DFT results

When a substitutional Se impurity at the O site in monoclinic HfO2 (No. 14) (O site with Hf coordination number 3 and average bond distance 2.08 Å, supercell moment 0 μB for charge +4, 1 μB for charge +3, metastable atomic arrangement for charge +4) is calculated with HISS (remark: it has rearranged away from the named sites; one charge is never the lowest (negative U); such values missed their lab check), the vertical emission energy if radiative (electron capture at charge +4) is 2.15 eV and the vertical photoionization energy (electron release from charge +3) is 6.33 eV.